Computed values

We ran r²SCAN ΔSCF on r²SCAN+rVV10 geometries on a surface Mo atom (bonded to O and 10 Mo, and to O and C of the adsorbate; 1.1 Å below the adsorbate-free surface's top heavy atom) beside intact adsorbed butanal on O(2×1)/Mo(110) with threefold-hollow adsorption at θ_O = 0.5 (θ = 0.89 nm⁻²) (remark: its lab check passed, but had no case like this) and found that its Mo 3d5/2 BE (vs. E$_F$, one-point calibration to experiment) is 228.33 eV, its Mo 3d5/2 binding energy shift relative to the substrate peak is 0.43 eV, its ΔBE_initial(Mo 3d5/2) vs. substrate peak is 0.52 eV and its ΔBE_final(Mo 3d5/2) vs. substrate peak is -0.09 eV.